Formula, Space group, Case, Functional, Remark, Result, measured
LaSb₂O₄Cl, "P4/mmm, No. 123", -, HSE06 hybrid DFT, -, theoretical direct gap Eg^dir 2.55 eV, -
In₅Hg₅As₆Se₄, "C2, No. 5", -, GGA-PBE, -, density ρ 6.47 g/cm³; decomposition energy (negative if stable) 55 meV/atom; cohesive energy of the solid 2.22 eV per atom; N(EF) 0.25 per eV per atom, -
LiRaAl4O6N, P63mc, -, r2SCAN meta-GGA, -, V/N 12.2 Å3/atom, -
Ba2ZnO2Cl2, I4/mmm, -, HSE06 hybrid DFT, -, theoretical band gap 3.08 eV, -
"SnSe containing 10^16 K atoms/cm³, grown at 320 °C and anion richness 1 (0 = anion-poor, 1 = anion-rich)", -, -, VASP (PBEsol with hybrid band edges), -, log10 of the hole concentration in cm⁻³ 18.13; supersaturation (μ − μ_sat) -0.342 eV, -
L12 InPt₃, -, -, GGA-PBE, -, density ρ 17.51 g/cm³; decomposition energy (negative if stable) -44 meV/atom; cohesive energy of the solid 5.09 eV per atom; N(EF) 0.86 per eV per atom, density = 18.33 g/cm³ (yixunite)
GaIn₃P₄ grown cation-first on GaAs that is strained by −0.9%, -, -, HSE06 with PBE spin-orbit shift and PBE potential alignment, positive if it keeps its carrier in the second material, VBM offset 0.340 eV; ΔECB 0.0172 eV, -
ZnNaRbO₂, "C2/c, No. 15", -, r2SCAN meta-GGA, -, heat of formation -1.51 eV per atom, -
CoBiO₃, "Pnma, No. 62", -, r2SCAN+U, -, maximum local magnetic moment 2.90 Bohr magnetons; magnetization 0.00 T; energy gain of the FM state over the most stable alternative spin configuration -91 meV per magnetic atom, "CoBiO3 (tetragonal perovskite, P4mm): ordered moment = 3.24 μB (for Co, 5 K, neutron powder diffraction)"
TlNa₃I₄, "Pm-3m, No. 221", -, r2SCAN+rVV10, -, theoretical band gap 2.31 eV, -
body-centered tetragonal ZnO, -, -, HSE06 hybrid DFT, -, theoretical direct gap Eg^dir 2.53 eV, "ZnO (wurtzite, P63mc): band gap = 3.2 eV"
CuBa₂Si(100) surface, "Cmcm, No. 63", -, r2SCAN meta-GGA, -, surface energy 0.26 J/m², -
CuPN2, I-42d, -, HSE06 hybrid DFT, -, theoretical band gap 3.33 eV, -
SrCeN2, R-3m, -, r2SCAN meta-GGA, -, heat of formation -1.40 eV per atom, -
eta2-CuAl, C2/m, (010) surface, "learned potential, on a structure that it relaxed and DFT didn't", -, "E_ads(H) (MLIP relaxation and energy) -0.13 eV; CH₃ adsorption energy from relaxation with a machine-learned potential 0.54 eV; ΔE_ads(H) − ΔE_ads(CH₃) (MLIP energies, MLIP-relaxed geometry) -0.68 eV", -
GaBaCsTe₃, "Cmcm, No. 63", -, HSE06 hybrid DFT, -, theoretical direct gap Eg^dir 1.28 eV, -
Pd11Tl5, I4/mmm, -, r2SCAN meta-GGA, -, V/N 17.1 Å3/atom, -
Hg defect in Ga₂₈In₈N₃₆ (layer thickness 4 nm), -, -, VASP (HSE06 on PBE+U geometries), -, log10 of the trap-assisted (SRH) recombination lifetime -4.22 s; log10 of the IQE at an injection current density of 10 A/cm² 1.91 %, -
SnNa₂TeO₆(001) surface, "P2₁/c, No. 14", -, r2SCAN+rVV10, -, electron affinity (semilocal DFT) 4.07 eV; ionization potential (semilocal DFT) 6.23 eV, -
RhAg₃Cl₆, "P-31c, No. 163", -, HSE06 hybrid DFT, -, theoretical direct gap Eg^dir 3.03 eV, -
PdNa₂Cl₆, "P2₁/c, No. 14", -, HSE06+D3, -, net spin moment 0.00 μB per atom, -
ZrAsP(001) surface, "P4/nmm, No. 129", -, RPBE, -, H adsorption energy (RPBE) -0.20 eV; ΔE_ads(OH) at the RPBE level 0.39 eV; RPBE adsorption energy of H relative to that of OH -0.59 eV, -
"InAs–GaAs alloy (47% GaAs) doped with Zn to 10^19.3 cm⁻³, grown at 600 °C, anion share 0.85 and a hydrogen partial pressure of 10^−1 bar, with a post-growth anneal at 400 °C", -, -, VASP (PBEsol with hybrid band edges), -, log10 of the hole concentration in cm⁻³ 19.29; acceptor transition level relative to the VBM 0.0190 eV; log10 of the compensating charge density in cm⁻³ 17.6; log10 of the solubility limit in cm⁻³ 19.61; supersaturation (μ − μ_sat) -0.0899 eV, -
Al₄Ir₂Sr(110) surface, "I4/mcm, No. 140", -, r2SCAN meta-GGA, -, surface energy 1.16 J/m², -